{"formula": "PbSnTe2", "sg": "P4/mmm", "xc": "AFQMC on cohesion (against r2SCAN+rVV10)", "change in cohesive energy on going from DFT to auxiliary-field QMC [eV per atom]": -0.05}
{"formula": "chromium oxide trifluoride (CrOF3)", "sg": "P4_1", "xc": "r2SCAN+U", "atomic volume [A^3/atom]": 11.8}
{"formula": "Sr3Ni2O5", "sg": "Immm", "xc": "DFT (r2SCAN)", "E_f [eV per atom]": -2.25}
{"formula": "PaPt2Al", "sg": "P6_3/mmc", "xc": "DFT (r2SCAN)", "density ρ [g/cc]": 14.23, "decomposition energy (negative if stable) [meV per atom]": -28, "cohesive energy per atom [eV per atom]": 6.45, "DOS at the Fermi level [per eV per atom]": 0.67}
{"formula": "LiMgPO4", "sg": "Pnma", "xc": "hybrid DFT (HSE06)", "calculated direct gap Eg^dir [eV]": 7.60}
{"formula": "Mn7(HPO4)4(PO4)2", "sg": "P-1", "xc": "r2SCAN+U", "calculated direct gap Eg^dir [eV]": 3.93}
{"formula": "InAl2N3", "sg": "Cmc2_1", "xc": "AFQMC on cohesion (against r2SCAN)", "change in cohesive energy on going from DFT to auxiliary-field QMC [eV per atom]": 0.08}
{"formula": "LaPtCuGe2", "sg": "P4/nmm", "case": "(112) slab", "xc": "DFT (r2SCAN)", "E_vac − EF [eV]": 3.95}
{"formula": "lithium vanadium fluorophosphate (LiV(PO4)F)", "sg": "P-1", "xc": "HSE06+D3", "calculated direct gap Eg^dir [eV]": 3.22, "density ρ [g/cc]": 3.37, "decomposition energy (negative if stable) [meV per atom]": -4}
{"formula": "LaCoNiAs2", "sg": "P4/nmm", "xc": "the RPA on formation and cohesion (on r2SCAN's orbitals)", "remark": "from ferromagnetic hcp Co and grey As", "random-phase-approximation (RPA) formation energy [eV per atom]": -0.833}
{"formula": "CaCu5-type YCu5", "sg": "P6/mmm", "xc": "revTPSS", "E_f [eV per atom]": -0.17}
{"formula": "CaLaC", "sg": "C2/m", "xc": "DFT (r2SCAN)", "compression modulus [GPa]": 23}
{"formula": "Ca2OI2", "sg": "Ibam", "xc": "derived from diffusion Monte Carlo on cohesion (with LDA's fixed nodes) and from the RPA on formation and cohesion (on r2SCAN's orbitals)", "amount by which the random phase approximation underestimates the cohesive energy [eV per atom]": 0.21}
{"formula": "CsCl-type ScAl", "case": "(211) slab", "xc": "DFT (r2SCAN)", "E_vac − EF [eV]": 3.46}
{"formula": "CaYRh4", "sg": "F-43m", "xc": "DFT (r2SCAN)", "atomic volume [A^3/atom]": 17.6}
{"formula": "G-phase Ta6Fe16Si7", "xc": "DFT (r2SCAN)", "density ρ [g/cc]": 9.94, "decomposition energy (negative if stable) [meV per atom]": 54, "cohesive energy per atom [eV per atom]": 5.66, "DOS at the Fermi level [per eV per atom]": 0.55}